Simulation summary

[r2SCAN with semicore states] amorphous oxide of In and Ga in the atomic ratio 1:2, In atom (bonded to 5 O at 2.09 to 2.29 Å), quenched structure 4, no defects (remark: such values missed their lab check, which had only other elements; a learned potential made the glass): ¹¹⁵In quadrupolar coupling constant C_Q = -277 MHz
[r²SCAN] cubic ZnS (F-43m) with Ga on 1.56% of the Zn sites (4.0×10²⁰ cm⁻³), periodic array of neutral dopants, at the undoped r2SCAN lattice, no spin-orbit coupling (remark: not checked against measurements; the conduction band edge is ill-defined): shift ΔE of the lowest CBM-derived majority-spin level upon doping = -0.378 eV, spectral weight of the lowest CBM-derived majority-spin level = 38 %, shift ΔE of the second-lowest CBM-derived majority-spin level upon doping = 0.166 eV, percentage spectral weight of the second-lowest split CBM level, majority-spin channel = 61 %
[HISS] bromellite (BeO), F(O) defect, total magnetic moment 1 μB for q = -2 and 0 μB for q = -3, metastable configuration at q = -2 (remark: it has rearranged away from the named sites; one charge is never the lowest (negative U); this method missed its lab check): (-2/-3) CTL above the VBM = 8.99 eV, (-2/-3) CTL below the CBM = 1.85 eV
[r²SCAN] AlN, C(N)–Ca(Al) center, ground-state configuration in each charge state (remark: the pair may not be bound; not checked against measurements): ΔV_rel (q = -2, E_F = E_V) = 16.9 Å^3, relaxation volume ΔV_rel of the -2 charge state, Fermi energy at the conduction band edge = 3.4 Å^3, biaxial strain coefficient of the formation energy ((001) plane, tensile strain positive) in charge state -2, Fermi energy at the valence-band maximum = -679 meV/%, first derivative of the defect formation energy with respect to tensile strain, [100] uniaxial stress, q = -2, Fermi level pinned at the top of the valence band = -242 meV/%
[PBE0-D3(BJ) on r2SCAN+rVV10 geometries] phosphosilicate glass with one P to eight Si (modelled as Si32P4O74), reaction Si-O + H2S → Si-SH + H-O of one molecule with one Si-O bond, at one 1.62 Å bond picked for a low transition state, with the attacked Si bonded to 4 O, and the leaving O to 2 Si at an angle of 132° to the bond (remark: the same calculation in r2SCAN+rVV10 missed its lab check on reaction energies; the glass is a bond-switching model): ΔE_rxn (vs. free molecule + empty glass, negative = favourable) = 0.35 eV
[DD-r2SCAN] zinc-blende ZnS, Na(Zn)–Na(Zn) center, ground-state configuration in each charge state (remark: not checked against measurements): relaxation volume of the defect with charge 0 = 21.3 Å^3, minimum dE_f/dε over defect orientations for biaxial tensile strain in the (001) plane, charge state 0 = -132 meV/%, biaxial strain coefficient of the defect formation energy ((001) plane, tensile positive), highest value over all orientations, charge state 0 = 8 meV/%, lowest slope of formation energy vs. tensile strain among defect orientations, uniaxial stress along [110], charge 0 = -75 meV/%, strain derivative of the defect formation energy for uniaxial stress along [110] (tensile strain positive), charge state 0, maximum over defect orientations = 54 meV/%
[PBEsol on rescaled r2SCAN geometries] Au in Fm-3m, freestanding 1.19-nm-thick (111)-oriented thin film, thickness: 5 atomic layers, adsorbate: F (ordered, top side only), coverage: 6.8 atoms/nm²: electronic density of states D(E_F) per atom of the conducting material = 0.295 states/(eV atom)
[r2SCAN ΔSCF on HSE06 geometries] Al2O3-on-GaN heterostructure with (0001) substrate orientation, O atom (bonded to 3 Al at 1.79 to 1.85 Å; 2.5 Å from the defect's centre; 1.0 Å into the amorphous Al2O3 from the interface at the N face (000-1) of GaN) at an N vacancy (charge +3; 0.9 Å into the GaN from the interface at the N face (000-1) of GaN) in a stack (remark: atoms' shifts narrowly missed their lab check; one small model of the interface; the glass has partly ordered): ΔE_B(O 1s) referenced to the average line position inside the a-Al2O3 layer without the defect = 1.83 eV